compound  case  method  remark  result
F solute at the fcc Cu Σ5 (001) twist boundary  solute concentration per unit boundary area: 1.56 nm⁻²  PBEsol  the same calculation in r2SCAN missed its lab check  segregation energy at the most stable site, relative to the most stable site in bulk Cu (negative = bound) -0.69 eV
Cl transport along the coincidence interface of Cu(111) with SiO₂(0001) (α-quartz, O-terminated)  4:1 heterointerface supercell, azimuthal angle 0°, misfit strain of 2.8% and 2.8% accommodated in SiO₂  r2SCAN  this method missed its lab check; an idealized interface  segregation energy, E_seg, with respect to the most stable bulk site in Cu (negative for attraction) -2.38 eV
interfacial diffusion of N at the Cu(111)/Ru(0001) coincidence interface  13:12 surface cells in registry, relative rotation 16.1°, ruthenium strained by -2.7% and -2.7%  RPBE  the same calculation in r2SCAN missed its lab check; an idealized interface; metastable, as the host can rebuild around the defect  segregation energy, E_seg, with respect to the most stable bulk site in Cu (negative for attraction) -1.74 eV